Computed values

(111) surface of germanium with every outermost atom terminated by a single hydrogen atom, etch step (*Ge)Ge(OH)3 + H2O(g) → *GeH + Ge(OH)4(g) (H2O breaking the last Ge-Ge back bond), cell area 1.25 nm²; transition-state theory on HSE06-D3(BJ)//r2SCAN+rVV10 (remark: r2SCAN+rVV10 missed its lab check on barriers); log10 reaction rate (s⁻¹ per free site, from gas, 1 Torr, 25 °C) -21.8; log10 reaction rate (s⁻¹ per free site, from gas, 1 Torr, 250 °C) -11.7; log10 reaction rate (s⁻¹ per free site, from gas, 1 Torr, 600 °C) -6.2; log₁₀ of the surface reaction rate constant k (s⁻¹) from the adsorbed state at 25 °C -18.3; log₁₀ of the surface reaction rate constant k (s⁻¹) from the adsorbed state at 250 °C -5.2; log₁₀ of the surface reaction rate constant k (s⁻¹) from the adsorbed state at 600 °C 1.8